At the transition-state theory on r2SCAN+rVV10 with PBEsol's prefactor level, a single Ir adatom on Rh(110) (remark: this method missed its lab check on barriers; functionals disagree on its spin; the slab's magnetism may be an artefact) shows a rate per path of hopping in the second easiest direction (25 °C) of 5.7e-20 s⁻¹, a rate per path of hopping in the second easiest direction (100 °C) of 1.2e-13 s⁻¹, a rate per path of hopping in the second easiest direction (250 °C) of 1.8e-06 s⁻¹ and a rate per path of hopping in the second easiest direction (400 °C) of 0.018 s⁻¹.

According to transition-state theory on PBEsol with r2SCAN+rVV10's prefactor, a single N atom adsorbed on Cu(110) (remark: the same calculation in r2SCAN+rVV10 missed its lab check on barriers) has a rate per path of hopping in the second easiest direction (25 °C) of 0.00044 s⁻¹, a rate per path of hopping in the second easiest direction (100 °C) of 0.83 s⁻¹, a rate per path of hopping in the second easiest direction (250 °C) of 4500 s⁻¹ and a rate per path of hopping in the second easiest direction (400 °C) of 520000 s⁻¹.

According to transition-state theory on r2SCAN+rVV10, one Ru atom adsorbed on bare NiSi(010) (Pnma, b < a and b < c) (remark: this method missed its lab check on barriers; probably depends on the cell's size; the thin slab distorts; the surface is metastable, as it has a lower form) has a rate per path of hopping in the second easiest direction (25 °C) of 1.2e-43 s⁻¹, a rate per path of hopping in the second easiest direction (100 °C) of 2.1e-32 s⁻¹, a rate per path of hopping in the second easiest direction (250 °C) of 1.4e-19 s⁻¹ and a rate per path of hopping in the second easiest direction (400 °C) of 1.8e-12 s⁻¹.

At the transition-state theory on PBEsol with r2SCAN+rVV10's prefactor level, a single Rh adatom on clean InAs(110) (remark: the same calculation in r2SCAN+rVV10 missed its lab check on barriers; the adatom is metastable, as it's lower once it enters or rearranges the surface; it lies within the top layers, so is no ordinary adatom) shows a rate per path of hopping in the second easiest direction (25 °C) of 8.1e-20 s⁻¹, a rate per path of hopping in the second easiest direction (100 °C) of 1.6e-13 s⁻¹, a rate per path of hopping in the second easiest direction (250 °C) of 2.3e-06 s⁻¹ and a rate per path of hopping in the second easiest direction (400 °C) of 0.022 s⁻¹.

At the transition-state theory on PBEsol with r2SCAN+rVV10's prefactor level, a single Al adatom on clean GaN(10-10) (remark: the same calculation in r2SCAN+rVV10 missed its lab check on barriers; the prefactor is assumed, and may be tenfold off) shows a rate per path of hopping in the second easiest direction (25 °C) of 4e-12 s⁻¹, a rate per path of hopping in the second easiest direction (100 °C) of 2.6e-07 s⁻¹, a rate per path of hopping in the second easiest direction (250 °C) of 0.081 s⁻¹ and a rate per path of hopping in the second easiest direction (400 °C) of 90 s⁻¹.

At the transition-state theory on HSE06//r2SCAN+rVV10 level, a lone Au atom adsorbed on H-covered Si(100)-2×1 (two H per dimer, one on each Si atom) (remark: the same calculation in r2SCAN+rVV10 missed its lab check on barriers; it has partly or wholly broken a bond of the surface; the prefactor is assumed, and may be tenfold off) shows a rate per path of hopping in the second easiest direction (25 °C) of 1.7e-08 s⁻¹, a rate per path of hopping in the second easiest direction (100 °C) of 0.00029 s⁻¹, a rate per path of hopping in the second easiest direction (250 °C) of 21 s⁻¹ and a rate per path of hopping in the second easiest direction (400 °C) of 11000 s⁻¹.